DFT results

DFT (LDA) gives tetragonal Ti5Co4Ag (P4/mmm, #123) (remark: doubtful) a net magnetic moment of 0.1 μB/atom.

DFT-r2SCAN predicts that Zr3Cr2C2N3 (I4mm) has a net magnetic moment of 0.6 μB/atom.